Formula; Space group; Case; Theory; Computed band-gap energy [eV]
HfNi4S4; I-42m; -0.5% biaxial strain in the (110) plane; BLYP; 0.00